| Crystal | Space group | Case | Functional | Result |
|---|---|---|---|---|
| Cd3SSeTe | Imm2 | - | revTPSS | direction-averaged hole mass mh (harmonic mean) 0.195 m0 |
| Sc2YLaO6(010) surface | Cm | 3.5 Å film | HSE06 | EA 1.9 eV |